- Cu2CdGeTe3S (Cm, monoclinic): r2SCAN+rVV10 conduction-band effective mass along b 0.21 m₀, electron m* at 22° relative to the a axis 0.21 m₀, effective electron mass at 22° to the ab-plane normal 0.30 m₀